Lu4Al2O9 (P21/c) / DFT (r2SCAN) / nearest neighbours (Al–O) 1.73 Å / nearest neighbours (Lu–O) 2.15 Å
Y4Se7 (P-42m, tetragonal) / DFT (r2SCAN) / nearest neighbours (Se–Se) 2.84 Å / nearest neighbours (Y–Se) 2.94 Å
Mo2ScO7F (P2/c, monoclinic) / DFT (r2SCAN) / nearest neighbours (Mo–O) 1.71 Å / nearest neighbours (Sc–F) 2.03 Å
CuZr2P (Amm2, orthorhombic) / DFT (r2SCAN) / nearest neighbours (Cu–P) 2.34 Å / nearest neighbours (Zr–P) 2.72 Å / nearest neighbours (Zr–Cu) 2.73 Å
ZrSc2Na3O6 (C2/m, monoclinic) / DFT (r2SCAN) / nearest neighbours (Zr–O) 2.15 Å / nearest neighbours (Sc–O) 2.16 Å / nearest neighbours (Na–O) 2.41 Å
In4MnMgS8 (R3m, rhombohedral) / DFT (r2SCAN) / nearest neighbours (Mg–S) 2.45 Å / nearest neighbours (In–S) 2.49 Å / nearest neighbours (Mn–S) 2.56 Å
La4NiTe (P21/m) / DFT (r2SCAN) / nearest neighbours (La–Ni) 2.71 Å / nearest neighbours (La–Te) 3.33 Å
Al2Cu2Sr3 (Pbcm, orthorhombic) / DFT (r2SCAN) / nearest neighbours (Cu–Al) 2.63 Å / nearest neighbours (Sr–Cu) 3.07 Å / nearest neighbours (Sr–Al) 3.15 Å
Rh7Y3P2 (Cmmm, orthorhombic) / DFT (r2SCAN) / nearest neighbours (Rh–P) 2.25 Å / nearest neighbours (Y–Rh) 2.84 Å
RuAs3O9 (P-1, triclinic) / DFT (r2SCAN) / nearest neighbours (As–O) 1.65 Å / nearest neighbours (Ru–O) 2.01 Å
Ag2Au7In2 (Immm) / DFT (r2SCAN) / nearest neighbours (Au–In) 2.80 Å / nearest neighbours (Au–Au) 2.84 Å / nearest neighbours (Ag–Au) 2.86 Å
AlHg2RbSe4 (I222, orthorhombic) / r2SCAN+rVV10 / nearest neighbours (Al–Se) 2.40 Å / nearest neighbours (Hg–Se) 2.49 Å / nearest neighbours (Rb–Se) 3.53 Å
Ga3FeSc3Ge2 (P-62m, hexagonal) / DFT (r2SCAN) / nearest neighbours (Fe–Ga) 2.52 Å / nearest neighbours (Ga–Ge) 2.62 Å / nearest neighbours (Sc–Fe) 2.69 Å
Mn2Zr3S8 (C2/m) / DFT (r2SCAN) / nearest neighbours (Mn–S) 2.42 Å / nearest neighbours (Zr–S) 2.50 Å
Bi2NdLi3 (P-3m1, trigonal) / DFT (r2SCAN) / nearest neighbours (Li–Bi) 2.81 Å / nearest neighbours (Li–Li) 2.92 Å / nearest neighbours (Nd–Bi) 3.31 Å
Kurrol's salt (sodium metaphosphate) (P2_1/c, monoclinic) / DFT (r2SCAN) / nearest neighbours (P–O) 1.48 Å / nearest neighbours (Na–O) 2.33 Å
Pa2H5 (Ibam, orthorhombic) / DFT (r2SCAN) / nearest neighbours (H–H) 2.11 Å / nearest neighbours (Pa–H) 2.28 Å
OsBiSe (P2_1/c, monoclinic) / DFT (r2SCAN) / nearest neighbours (Os–Se) 2.45 Å / nearest neighbours (Bi–Os) 2.74 Å
RuV5 (Cmmm, orthorhombic) / DFT (r2SCAN) / nearest neighbours (V–V) 2.55 Å / nearest neighbours (V–Ru) 2.57 Å
ScAg5Se4 (C2/m, monoclinic) / DFT (r2SCAN) / nearest neighbours (Ag–Se) 2.60 Å / nearest neighbours (Sc–Se) 2.72 Å
ordered Sn0.8Ge0.2Se (I4, tetragonal) / r2SCAN+rVV10 / nearest neighbours (Ge–Se) 2.58 Å / nearest neighbours (Sn–Se) 2.84 Å
CsPdHCl6 (P-1) / r2SCAN+rVV10 / nearest neighbours (H–Cl) 1.56 Å / nearest neighbours (Pd–Cl) 2.33 Å / nearest neighbours (Cs–Cl) 3.51 Å
La2Ga2Al5 (P4/mmm) / DFT (r2SCAN) / nearest neighbours (Ga–Ga) 2.45 Å / nearest neighbours (Ga–Al) 2.65 Å / nearest neighbours (La–Al) 3.04 Å / nearest neighbours (La–Ga) 3.27 Å
Ba4GaO (Pmn21) / DFT (r2SCAN) / nearest neighbours (Ba–O) 2.51 Å / nearest neighbours (Ba–Ga) 3.24 Å